Calculated properties

Compound, Symmetry, System, Theory, Remark, Result
TaNb8, -, "(100) film, about 10 Å thick, with Cr for the outermost Nb", HSE06, -, calculated bandgap 0.0 eV
WMoPd4(101) slab, P4/mmm, 10.6 Å thick, r2SCAN, -, electronic density of states near the Fermi level (within about 0.2 eV) 0.724 states/eV per atom
MnPd9Au2, P4/mmm, "copper substitutional on gold (CuAu), 1/4 substitution", HSE06, -, ΔE_sub -0.1 eV
NaMg2AlS4, I-42m, -, r2SCAN, -, Hill shear modulus 16.61 GPa; Hill-averaged Young's modulus 44.94 GPa; elastic stiffness c11 83.83 GPa; elastic stiffness c12 42.18 GPa; elastic stiffness c13 47.49 GPa; elastic stiffness c33 47.14 GPa
Mn2FeCo, Pmm2, "chromium substitutional on iron (CrFe), 1/8 substitution", r2SCAN, -, unit cell dimension a 2.442 angstrom; lattice constant b 3.895 angstrom; unit-cell edge length c 4.267 angstrom; average nearest-neighbor distance at the 12-coordinate dopant site 2.442 angstrom; relative change in mean atomic volume 0.482 %
ScZr3Ru4(10-10) slab, R-3m, 3.9 Å thick, vdW-DF-C09, -, electronic density of states near the Fermi level (within about 0.2 eV) 1.041 states/eV per atom
hexagonal K3Bi, P63/mmc, "(0001) surface, 10.9 Å film", MS1, -, electron affinity χ 1.9 eV
Ba5CaMg4(101) slab, P4/mmm, 12.7 Å thick, r2SCAN+SOC, doubtful: it includes the strain energy of another functional's geometry, surface energy per unit area 0.5 J/m2
W3MoN4, Pmn21, "neutral molybdenum monovacancy (VMo), 32-atom supercell", r2SCAN, -, electronic density of states near the Fermi level (within about 0.4 eV) 0.438 states/eV per atom
Li3NbO4, I-43m, "gold substitutional on niobium (AuNb), 1/4 substitution", HSE12, -, calculated max. energy gap near EF 4.409 eV; calculated energy gap between occupied and unoccupied states 4.409 eV
InAl4Sb5(100) slab, I-4m2, 6.6 Å thick, HSE06, -, VBM depth below vacuum 5.2 eV
V2MoGe6, C222, -, PBEsol, -, volume per atom 14 Å3/atom
Rb5AuO2Po, P4/mmm, -, r2SCAN, -, unit cell dimension a 5.708 angstrom; unit-cell edge length c 9.549 angstrom
YWN3, Cmcm, -, LDA, -, calculated max. energy gap near EF 1.081 eV; calculated energy gap between occupied and unoccupied states 1.081 eV
Nb3VO10, Pm, -, PET-OMAD-S+D3(BJ) (machine-learned potential), -, volume per atom 13 Å3/atom
Nb5Al3, -, "(101) film, roughly 11 Å in thickness, outermost Nb sites occupied by Hf", LDA, -, electronic density of states near the Fermi level (within about 0.2 eV) 0.915 states/eV per atom